hydroxylated α-Al2O3(0001), with 15.3 bridging OH per nm², Si atom (in a molecule with no bond to the surface; bonded to O and 3 C) of intact adsorbed SiMe3(OEt), coverage 0.73 per nm² by r²SCAN on r²SCAN+rVV10 geometries → Bader charge of Si (ground state) 2.91 e, Bader charge of Si (with the core hole, counting its charge) 2.21 e, adsorbate's gain of Bader electrons with the core hole (which overstates the charge transfer) 0.06
clean Si-Co-Si trilayer-terminated CoSi2(111), surface Si atom (bonded to 3 Co and 3 Si, and to Sn of the adsorbate; 0.1 Å below the adsorbate-free surface's top heavy atom) beside intact adsorbed SnCl4, at a coverage of 0.91/nm² by r²SCAN on r²SCAN+rVV10 geometries (remark: partly dissociated, with a bond stretched by over 18%; at best metastable, as a reacted form is lower) → Bader charge of Si (ground state) 0.42 e, Bader charge of Si (with the core hole, counting its charge) -0.54 e
bare Mo(110), Si atom (bonded to 4 Mo of the surface) of reacted SiI4 (split into Si (on Mo) and 4 × I (on Mo)), coverage 0.89 per nm² by r²SCAN on r²SCAN+rVV10 geometries (remark: other products may be lower) → Bader charge of Si (ground state) -0.24 e, Bader charge of Si (with the core hole, counting its charge) -0.73 e, adsorbate's gain of Bader electrons with the core hole (which overstates the charge transfer) 1.46
bare (0001) face of beta-Si3N4, surface Si atom (bonded to H and 3 N; 0.2 Å below the adsorbate-free surface's top heavy atom) beside reacted SiH2(NHtBu)2 (split into C8H19N2Si (on N and Si), H (on Si) and 2 × H (on N)), at a coverage of 0.67/nm² by r²SCAN on r²SCAN+rVV10 geometries (remark: the surface is metastable, as it has a lower form; other products may be lower) → Bader charge of Si (ground state) 2.97 e, Bader charge of Si (with the core hole, counting its charge) 2.75 e
bare NiSi(010), in the setting Pnma, whose b is the shortest axis, surface Si atom (bonded to 4 Ni and Si, and to C of the adsorbate; 0.2 Å above the adsorbate-free surface's top heavy atom; one of 2 alike) beside intact adsorbed dicobalt hexacarbonyl tert-butylacetylene, coverage 0.44 per nm² by r²SCAN on r²SCAN+rVV10 geometries (remark: the thin slab distorts; the surface is metastable, as it has a lower form; partly dissociated, with a bond stretched by over 18%; a bond of the surface opens) → Bader charge of Si (ground state) 1.02 e, Bader charge of Si (with the core hole, counting its charge) 0.20 e, range of the initial-state Si 2p3/2 shifts over the like atoms (highest less lowest) 0.07 eV
amorphous Si2N2O terminated with 1.7 NH2, 3.4 OH and 3.4 NH per nm², surface Si atom (bonded to O and 2 N, and to O of the adsorbate; 1.9 Å below the adsorbate-free surface's top heavy atom) beside adsorbed atomic O, at a coverage of 0.85/nm² by r²SCAN on r²SCAN+rVV10 geometries (remark: one small patch, and a learned potential made the glass; the surface is metastable, as it has a lower form; a bond of the surface opens) → Bader charge of Si (ground state) 3.14 e, Bader charge of Si (with the core hole, counting its charge) 3.23 e